compound  symmetry  case  functional  computed Eg [eV]  measured
oldhamite (calcium sulphide)  -  (001) facet, 8.5 Å slab  HSE06  3.57  bulk CaS (NaCl type, Fm-3m): band gap 4.43 eV (single crystal, 2 K, indirect, X conduction band to Γ valence band)
NaLiSeS  P3m1, no. 156  -  PBE  0.62  -
β-silicon nitride(0001) surface  -  7.3 Å slab  PBEsol+D3(BJ)  1.94  bulk Si3N4 (amorphous): band gap 5.0 eV (298 K)
ordered Al0.5Ga0.5N  P3m1, no. 156  -  PBEsol  2.73  -